With LAK ΔSCF on r²SCAN geometries, we obtain for a metal with a share of the trapped electrons at an O vacancy holding one H (charge -1; with two electrons trapped on metals) in am-InGaZnO4 (remark: not checked against measurements; a learned potential made the glass; some sites may ionize in a larger cell; some sites aren't minima in HSE06; some sites include a lasting rearrangement of the glass; most sites are probably less stable than at charge +1) a scatter (1σ) of the core-level Ga 2p binding-energy shift (over 25 sites where that is Ga) of 0.28 eV and a scatter (1σ) of the core-level In 3d binding-energy shift (over 36 sites where that is In) of 0.33 eV.
Calculations on the nearest metal to an H on metal at an O vacancy holding one H (charge +1) in amorphous Ga2O3 with HSE06 ΔSCF on r²SCAN geometries (remark: not checked against measurements; a learned potential made the glass; some sites include a lasting rearrangement of the glass) yield a scatter (1σ) of the core-level Ga 2p binding-energy shift (over 12 sites where that is Ga) of 0.27 eV.